Computed values

With r²SCAN, we obtain for TiO2 (space group P42/mnm) (rutile-type structure, in shear on (010) along [001], other stresses relaxed) (remark: past the first instability in r2SCAN) a d(Ti–O) of the most stretched bond at shear strain γ = 38.5% of 2.222 Å.